Computed values

crystal  space group  system  experiment  functional  remark  result
ScTi3Fe4Sb4  P-43m  -  -  DFT (r2SCAN)  -  mean atomic volume 18.6 Å^3/atom
hexagonal MoTiB4  P6/mmm, no. 191  partner: sapphire(0001), face: (0 0 1)  -  DFT (r2SCAN)  -  W_adh with a sapphire (0001) substrate from r²SCAN 1.09 J m-2; Wad/W_coh on α-Al2O3(0001) (r2SCAN) 0.16
hexagonal Ta2ZrB6 (10-12) surface  P6/mmm, no. 191  -  -  DFT (r2SCAN)  -  WF 4.12 eV
Pm-3m BaZrO3(110) on Imma MgB7(010)  -  -  -  r2SCAN+rVV10 with HSE06 band edges  -  hole barrier from BaZrO3 into MgB7 -3.45 eV; electron barrier from MgB7 into BaZrO3 -0.925 eV
Fm-3m Cu(111) on Fm-3m K2Te(111)  -  -  -  r2SCAN+rVV10  this method failed a lab check: work of separation  work of separation (WoS) 0.547 J m-2
hexagonal Zr(0001) deposited on trigonal HfS2(0001)  -  -  -  r2SCAN+rVV10  this method failed a lab check: work of separation  work of separation (WoS) 2.02 J m-2
monoclinic B4C  Cm, no. 8  -  B4C (R-3m): band gap 2.09 eV (optical measurements)  DD-r2SCANH  -  theoretical Eg 4.06 eV
monoclinic Nb2Se(001) on a rhombohedral Al2O3(01-12) substrate  -  -  -  r2SCAN+rVV10 with HSE06 band edges  this method failed a lab check: a barrier's change between two metals on one substrate  ΦBn 3.51 eV; ΦBp 4.68 eV
orthorhombic Zn2SnO4(010) [spinel (110)] deposited on cubic ZnGa2O4(110)  -  -  -  r2SCAN+rVV10 with HSE06 band edges  -  hole barrier from Zn2SnO4 into ZnGa2O4 1.74 eV; electron barrier from ZnGa2O4 into Zn2SnO4 0.140 eV
Cd(0001)/ML MoTe2 contact  -  -  -  r2SCAN+rVV10  -  unrelaxed separation energy per unit area 0.468 J m-2; sheet-to-surface distance 3.41 Å; contact work function 3.89 eV; ΔE_vac on adding the sheet 0.166 eV
cubic Li2S(110) deposited on cubic BaO(100)  -  -  -  r2SCAN+rVV10  -  work of separation (WoS) 0.696 J m-2; smallest cross-interface atomic separation 1.93 Å; interfacial dipole energy 2.16 eV
rock-salt MgO(100) deposited on tetragonal InGaAs2(100) [zincblende (110)], lattice match 2  -  -  -  r2SCAN+rVV10 with HSE06 band edges  -  hole barrier from MgO into InGaAs2 -2.29 eV; electron barrier from InGaAs2 into MgO 3.85 eV